TM predicts that Ti₂AgAu₃Ga₂ intermetallic [P4mm, #99] (remark: doubtful: it includes the strain energy of another functional's geometry) has an energy of mixing from TiAu2Ga and TiAg2Ga in the P4/mmm structure of -7.161 meV/atom.